| compound | case | functional | remark | N<sub>s</sub>↑ − N<sub>s</sub>↓ in the atom's PAW sphere [electrons] | spin-up minus spin-down p occupancy of the atom's PAW sphere [electrons] | local d spin magnetization in the PAW sphere [electrons] |
|---|---|---|---|---|---|---|
| low-density a-InGaZnO<sub>4</sub> (ρ = 4.75 g/cm³) | Zn atom (neighbours O at 1.92, 1.92, 1.99 and 2.08 Å; nearest metal Ga at 3.04 Å; 3.24 Å from the defect) at interstitial H (charge 0; as H on metal; nearest metals Zn at 1.6 Å, In at 2.1 Å, Zn at 3.2 Å, In at 3.5 Å and Ga at 3.6 Å) | HSE06 on r2SCAN geometries | a learned potential made the glass; the structure isn't a minimum in HSE06; this form is never the stable one in HSE06 | -0.002 | -0.002 | 0.008 |